Simulation summary

crystal; functional; remark; result
non-crystalline As42Ge13Se45; r2SCAN+rVV10; a learned potential made the glass; "harmonic heat capacity at 500 K 0.320 J/g·K; harmonic heat capacity at 600 K 0.322 J/g·K"
non-crystalline C–H (57 at.% C and 43 at.% H, mass density 1.752 g cm⁻³); r2SCAN+rVV10; a learned potential made the glass; "harmonic heat capacity at 500 K 1.72 J/g·K; harmonic heat capacity at 600 K 1.98 J/g·K"
non-crystalline Si0.5Al0.25Ti0.25O1.875; r2SCAN+rVV10; a learned potential made the glass; "harmonic heat capacity at 100 K 0.260 J/g·K; harmonic heat capacity at 150 K 0.411 J/g·K; harmonic heat capacity at 200 K 0.537 J/g·K; harmonic heat capacity at 250 K 0.641 J/g·K; harmonic heat capacity at 300 K 0.725 J/g·K; harmonic heat capacity at 400 K 0.848 J/g·K"
non-crystalline Cu14Ni45P23Si18; r2SCAN; a learned potential made the glass; "harmonic heat capacity at 100 K 0.258 J/g·K; harmonic heat capacity at 150 K 0.357 J/g·K; harmonic heat capacity at 200 K 0.414 J/g·K; harmonic heat capacity at 250 K 0.448 J/g·K; harmonic heat capacity at 300 K 0.469 J/g·K; harmonic heat capacity at 400 K 0.492 J/g·K"
amorphous Si75La25 oxide; r2SCAN+rVV10; a learned potential made the glass; "harmonic heat capacity at 500 K 0.681 J/g·K; harmonic heat capacity at 600 K 0.719 J/g·K"
a-B10Cu33Ti57; r2SCAN; a learned potential made the glass; "harmonic heat capacity at 500 K 0.486 J/g·K; harmonic heat capacity at 600 K 0.491 J/g·K"
a-Fe69Mo7P24; r2SCAN; a learned potential made the glass; "harmonic heat capacity at 100 K 0.239 J/g·K; harmonic heat capacity at 150 K 0.329 J/g·K; harmonic heat capacity at 200 K 0.379 J/g·K; harmonic heat capacity at 250 K 0.408 J/g·K; harmonic heat capacity at 300 K 0.426 J/g·K; harmonic heat capacity at 400 K 0.445 J/g·K"
non-crystalline Si–H (79 at.% Si and 21 at.% H, mass density 2.302 g cm⁻³); r2SCAN+rVV10; a learned potential made the glass; "harmonic heat capacity at 100 K 0.304 J/g·K; harmonic heat capacity at 150 K 0.472 J/g·K; harmonic heat capacity at 200 K 0.609 J/g·K; harmonic heat capacity at 250 K 0.711 J/g·K; harmonic heat capacity at 300 K 0.784 J/g·K; harmonic heat capacity at 400 K 0.878 J/g·K"